{"compound": "wurtzite GaN", "space_group": "P6_3mc", "system": "point defect Mg_Ga, charge 0, spin 1/2, about C1 symmetry, nucleus: Ga with 4 N at 1.91 to 1.96 Å, 3.8 Å from the atom with the most spin, mean of 2 alike", "method": "HSE06", "remark": "may not be the lowest state of this charge; the cell is far too small for this state; the isotropic part lacks core polarization", "principal value of A(⁶⁹Ga) closest to zero [MHz]": -22.4, "⁶⁹Ga principal hyperfine coupling constant (second largest in magnitude) [MHz]": -25.4, "⁶⁹Ga principal hyperfine coupling constant (largest in magnitude) [MHz]": -26.2}
{"compound": "monoclinic Ga2O3", "system": "Va_Ga-Ge_Ga, charge -1, spin 1/2, on the Ga site with 4 O at a mean 1.84 Å and the Ga site with 4 O at a mean 1.84 Å, about Cs symmetry, nucleus: Ga with 4 O at 1.84 Å, 4.23 Å from the atom with the most spin", "method": "HSE06", "remark": "this charge is never the stable one; the isotropic part lacks core polarization", "principal value of A(⁶⁹Ga) closest to zero [MHz]": 2.66, "⁶⁹Ga principal hyperfine coupling constant (second largest in magnitude) [MHz]": 2.77, "⁶⁹Ga principal hyperfine coupling constant (largest in magnitude) [MHz]": 12.4}
{"compound": "InGaZnO4", "space_group": "P2/m", "system": "point defect Va_In, Ga and Zn ordered in rows, charge -1, spin 1, on the In site with 6 O at a mean 2.19 Å, about C2h symmetry, nucleus: Ga with 5 O at 1.86 to 2.21 Å, 3.97 Å from the atom with the most spin, mean of 4 alike", "method": "HSE06", "remark": "this charge is never the stable one; the isotropic part lacks core polarization", "principal value of A(⁶⁹Ga) closest to zero [MHz]": -1.53, "⁶⁹Ga principal hyperfine coupling constant (second largest in magnitude) [MHz]": -1.89, "⁶⁹Ga principal hyperfine coupling constant (largest in magnitude) [MHz]": -2.11}